Simulation summary

compound & symmetry & case & method & formation energy [eV/atom] \\
\hline
monoclinic Sb$_4$(PO$_4$)$_3$(SO$_4$) & Cm, no. 8 & - & vdW-DF-cx & -1.70 \\
tetragonal Hf$_4$CN & I4$_1$md, no. 109 & without spin polarization & r²SCAN & -1.04 \\
triclinic La$_{17}$Bi$_6$GaO$_{36}$ & P1, no. 1 & - & r2SCANh & -2.98 \\
LaTa2Ge2 & I4/mmm & - & r2SCAN+rVV10 & -0.61 \\
monoclinic Li$_3$Cu$_4$CoO$_8$ & C2/m, no. 12 & - & r²SCAN & -1.23 \\
orthorhombic RbDyMgSe$_3$ & Cmcm, no. 63 & - & r2SCAN+rVV10 & -1.81 \\
orthorhombic SrLaAuS$_3$ & Cmcm, no. 63 & - & r2SCAN+rVV10 & -1.83 \\
monoclinic Zn$_{12}$Mo$_{11}$TeO$_{48}$ & C2, no. 5 & - & r2SCANh & -1.91 \\